Crystal & System & Method & Remark & Areal density of contacts from the film's O to the electrode's Mo [per nm²] & Shortest length of contacts from the film's O to the electrode's Mo [Å] & Mean length of contacts from the film's O to the electrode's Mo [Å] & Areal density of contacts from the film's Hf to the electrode's Mo [per nm²] & Shortest length of contacts from the film's Hf to the electrode's Mo [Å] & Mean length of contacts from the film's Hf to the electrode's Mo [Å] \\
\hline
polar Pca2_1 Hf0.5Zr0.5O2(001) slab between the (110) faces of two molybdenum electrodes shorted together & 8 cation planes thick, ordered alloy, bcc Mo strained to fit the film, abrupt single-domain model, polarization counted from cubic fluorite, with 1 O added for each outermost cation at its top interface, polarized away from the top interface, at the interface that the polarization points away from & r²SCAN+rVV10 & not checked against measurements & 36.6 & 1.97 & 2.13 & 8.8 & 3.09 & 3.49 \\